Computed values

- bare W(110), reaction Hf(NMe2)4 → Hf(NMe2)3* + NMe2* (Hf(NMe2)4 = tetrakis(dimethylamido)hafnium) at a full inhibitor layer of 1,3-dimethylimidazol-2-ylidene (bound by IMe → C5H7N2* + ½ H2; 3.4 per nm²), 1.48 nm² cell: r2SCAN+rVV10 QTAIM charge of the reacting W atom at the transition state 0.26 e, QTAIM charge of the reacting Hf atom at the transition state 2.34 e, QTAIM charge of the reacting N atom at the transition state -1.16 e